{"formula": "AgBrCl3In", "sg": "P1", "xc": "r2SCAN meta-GGA", "computed band-gap energy [eV]": 2.88}
{"formula": "IrRuSc2", "sg": "P4/mmm", "xc": "r2SCAN meta-GGA", "ΔE_f [eV atom⁻¹]": -0.90}